Calculated properties

tetragonal (P4mm) KNbO3(001) sandwiched between LaO-terminated LaNiO3(001) electrodes under short-circuit conditions (17 cation planes thick, ending in NbO2, cubic perovskite LaNiO3 strained to fit the film, abrupt single-domain model, at the interface that the polarization points toward) was studied in r2SCAN+rVV10 (remark: not checked against measurements), where its areal density of Nb(film)–La(electrode) contacts equals 25.4 per nm², its shortest distance from a film niobium atom to an electrode lanthanum atom equals 3.60 Å, its average contact length d_avg from niobium in the film to lanthanum in the electrode equals 3.60 Å, its areal density of K(film)–La(electrode) contacts equals 6.3 per nm², its shortest distance from a film potassium atom to an electrode lanthanum atom equals 4.25 Å and its average contact length d_avg from potassium in the film to lanthanum in the electrode equals 4.25 Å.